rVV10 gives TaZn<sub>2</sub> [I4/mmm] an average DOS within approximately ±0.2 eV of the Fermi level of 0.322 states/eV per atom and a ⟨v<sub>F</sub>⟩ of 6.409 10⁵ m/s.
HSE06 predicts that Sr<sub>5</sub>S<sub>4</sub>Se [C2/m] has a computed E<sub>gap</sub> of 3.2 eV.
HSE06 predicts that In<sub>2</sub>AlGaN<sub>3</sub>As [Cm] has a ΔE<sub>f</sub> of -0.2 eV atom⁻¹.
PET-OMat-S (machine-learned potential) predicts that Nb<sub>5</sub>Pd [Cmmm] has a ΔE<sub>f</sub> of -0.1 eV atom⁻¹.
HISS+SOC predicts that CaAuLiGe<sub>2</sub> [I-4m2] has a V/N of 19 Å^3/atom.
r2SCAN predicts that Ta<sub>3</sub>Rh<sub>5</sub> [Cmmm] (+0.8% (001) biaxial strain) has a d<sub>max</sub> from Rh to its first coordination shell of 2.909 Å and a (001) out-of-plane strain of -1.055 %.
PET-MAD-S 1.6 (machine-learned potential) gives GeSi<sub>2</sub> [I-4m2] (-1% (001) biaxial strain) a V/N of 21 Å^3/atom.
r2SCAN gives Al<sub>4</sub>SbAs<sub>3</sub> [P-43m] a mean phonon thermal conductivity κ<sub>ph</sub> at a temperature of 300 K of 54.44 W m-1 K-1 and a mean phonon thermal conductivity κ<sub>ph</sub> at 300 K, excluding phonon-isotope scattering of 55.44 W m-1 K-1.
WC gives Zr2Ti3VO2 [Imm2] (-1.2% uniaxial strain along [010]) an average DOS within approximately ±0.2 eV of the Fermi level of 0.661 states/eV per atom.
HSE06 gives HfTi<sub>4</sub>Mn [C2/m] (-1.2% (001) biaxial strain) a V/N of 16 Å^3/atom.
r2SCAN gives Al<sub>6</sub>SbAsTe<sub>4</sub> [C2/m] an average DOS within approximately ±0.4 eV of the Fermi level of 0.265 states/eV per atom, a VRH shear modulus G of 33.30 GPa, a Young's modulus (Voigt–Reuss–Hill average) of 84.76 GPa, a maximum zone-centre vibrational frequency of the computational cell of 293.3 cm⁻¹, an enthalpy of mixing ΔH<sub>mix</sub> from the Immm end members Al<sub>3</sub>SbTe<sub>2</sub> and Al<sub>3</sub>AsTe<sub>2</sub> of 2.478 meV per atom and a Poisson's ratio (Voigt–Reuss–Hill average) of 0.273.
HSE06 predicts that Ba<sub>2</sub>H<sub>2</sub>Br<sub>3</sub>Cl [Pm] has a computed E<sub>gap</sub> of 5.9 eV.